Calculated properties

crystal; symmetry; case; method; remark; ballistic conductance relative to the clean film along the same crystal direction
Co (cobalt); P6_3/mmc; free-standing (0001) slab, 0.79 nm thick,, thickness: 4 atomic layers, top-side adsorbate: ordered O at 9.6 atoms/nm², temperature: 300 K, transport direction: [11-20]; PBEsol; "not checked against measurements; for the clean film: a lower magnetic state may have been missed"; 0.752